The reaction Al-O + H2 → Al-H + H-O of one molecule with one Al-O bond in non-crystalline LaAlO3 (bare glass, at a typical 1.81 Å Al–O bond, attacked Al bonded to 5 O, leaving O to 2 Al and 1 La at 114° and 125° to the bond) was studied in r2SCAN+rVV10 (remark: a learned potential made the glass), where its Bader effective charge of the Al being attacked equals 2.50 e and its q_Bader(leaving O) equals -1.62 e.